Simulation summary

PbSn (Pmma) | DFT-r2SCAN | calculated density: 7.004 g/cm³ | mean nearest-neighbor separation: 2.901 Å | length of lattice vector a: 4.754 Å | unit cell dimension b: 4.782 Å | length of lattice vector c: 6.798 Å | mean bond length between the Pb site and its 4 nearest neighbours: 2.955 Å
Cd7S4TeSe2 (Cm) | DFT-HSE06 | volume: 28 Å³ per atom